beta-silicon nitride, Mg_Si, charge -2 by DFT-r2SCAN (remark: such values missed their lab check) → initial-state N 1s binding-energy shift from the perfect crystal (mean over 3 atoms 1.9 Å from the defect's centre, the lower in value of 2 sorts there) -2.68 eV, initial-state N 1s binding-energy shift from the perfect crystal (one atom 1.9 Å from the defect's centre, the higher in value of 2 sorts there) -2.61 eV, initial-state N 1s binding-energy shift from the perfect crystal (one atom 3.0 Å from the defect's centre) -0.90 eV, initial-state N 1s binding-energy shift from the perfect crystal (one atom 3.3 Å from the defect's centre) -0.94 eV, initial-state N 1s binding-energy shift from the perfect crystal (one atom 3.4 Å from the defect's centre) -0.90 eV